Calculated properties

formula & space group & method & result \\
\hline
Zr$_{7}$Ru$_{3}$ & No. 186 & r2SCAN & mean Bader charge (Zr) 1.01 e; mean Bader charge (Ru) -2.36 e \\
Cs$_{3}$Rb$_{2}$PuO$_{6}$ & No. 12 & r2SCAN+U & magnetic moment 0.1 μB per atom \\
IrZnSr$_{2}$O$_{6}$ & P$\bar{1}$ & r2SCAN & quadrupole coupling size (Zn) 3.89 MHz; highest NQR line (Zn) 1.17 MHz \\
ordered Ca$_{2}$In$_{0.5}$Al$_{0.5}$ & No. 15 & r2SCAN & shear modulus 14.2 GPa; Young's modulus 36.3 GPa; Poisson ratio 0.28; density 2.59 g/cm³; hydrostatic bulk modulus 26.4 GPa; universal anisotropy index 2.9 \\
Cs$_{2}$TiO$_{2}$S & No. 63 & r2SCAN & mean Bader basin volume (Cs) 33.0 Å³; mean Bader basin volume (Ti) 8.3 Å³; mean Bader basin volume (O) 16.1 Å³; mean Bader basin volume (S) 32.9 Å³ \\
Sr$_{2}$MgWO$_{6}$ & No. 12 & r2SCAN & energy above hull 0.0 meV/atom; cohesive energy 6.05 eV/atom; density 6.43 g/cm³; formation energy with spin-orbit coupling -3.013 eV/atom \\
RbCdAuS$_{2}$ & No. 54 & r2SCAN+rVV10 shifted to the HSE06 gap & refractive index at long wavelengths 2.24; electronic permittivity 5.00; refractive index at 589 nm 2.34; birefringence at long wavelengths 0.037; birefringence at 589 nm 0.036; Abbe number 15 \\
Ce$_{3}$Ru$_{4}$Al$_{12}$ & No. 194 & r2SCAN & electrons per atom (filled shells, Al 3p) 2.0; band centre from the Fermi level (filled shells, Al 3p) -3.36 eV \\
Tb2ReB6 & Pbam & r2SCAN & permittivity at 633 nm (ε1) 10; permittivity at 633 nm (ε2) 12 \\
Ca2Zn3In & Fmmm & r2SCAN & reflectance (450 nm) 55 %; reflectance (550 nm) 64 %; reflectance (633 nm) 73 %; reflectance (650 nm) 76 % \\
AcZnSbO5 & C2/c & r2SCAN & electrons per atom (filled shells, Zn 3d) 9.9; band centre from the valence band top (filled shells, Zn 3d) -4.17 eV; electrons per atom (filled shells, Ac 6d) 1.0; band centre from the valence band top (filled shells, Ac 6d) -2.53 eV; electrons per atom (filled shells, Ac 5f) 0.4; band centre from the valence band top (filled shells, Ac 5f) -2.12 eV \\
Zr$_{2}$Fe$_{3}$Ir & No. 166 & r2SCAN & plasma frequency 3.55 eV; rms Fermi velocity 3.32 ×10⁵ m/s; resistivity times mean free path 13.6 ×10⁻¹⁶ Ω m²; lowest plasma frequency 3.54 eV; highest plasma frequency 3.56 eV; resistivity times mean free path along best axis 13.2 ×10⁻¹⁶ Ω m² \\